Ba₂Rh₂Zn (space group R3̄m), -2.4% isotropic strain within the (0001) plane
functional: hybrid DFT (HSE06)
cell volume per atom: 32.2 Å³/atom